| formula | symmetry | method | volume [Å3/atom] |
|---|---|---|---|
| HgSbAs | P3m1, No. 156 | MS0 | 25 |
| Rb2AgRuF6 | Fm-3m, No. 225 | r²SCAN | 17 |